DFT results

r2SCAN run on V₇Ge (Pm3̄, No. 200) finished: E_form = -0.2 eV per atom
r2SCAN run on Cs₂PdBi₂ (Cmcm, No. 63), (010) surface finished: specific surface energy = 0.2 J/m2
r2SCAN run on TiAu4 (I4/m), (121) surface finished: specific surface energy = 1.2 J/m2
HSE06 fit to orders run on Fe7Ti5O18 (P1), transition: Curie finished: mean-field TC from exchange constants fitted to HSE06 energies of magnetic configurations = 309 K, paramagnetic Curie temperature θp by energy-mapping analysis with HSE06 = -127 K, magnon band width W_mag (HSE06 fit to spin configurations) = 55 meV, spin stiffness D (HSE06, fit to magnetic orderings) = 44 meV Å²
HSE06 run on Ga₂SiTe (I4̄2d, No. 122) finished: calculated band gap = 1.4 eV
r2SCAN run on Ca₂MnPt₂ (Immm, No. 71) finished: volume = 21 Å³ per atom
r2SCAN run on Cu3Au-type Zr₃In finished: E_form = -0.3 eV per atom
r2SCAN run on NbVB₃ (Cmcm, No. 63) finished: compression modulus = 292 GPa
r2SCAN run on Hf6NiAl2 (Ama2) finished: compression modulus = 125 GPa
r2SCAN run on TaMnAl (Cmcm) finished: compression modulus = 147 GPa
an optimally tuned hybrid with spin-orbit coupling run on RuAsTe (P2₁/c, No. 14) finished: calculated band gap = 1.1 eV
r2SCAN run on NbCo₂Ni (R3̄m, No. 166) finished: E_form = -0.1 eV per atom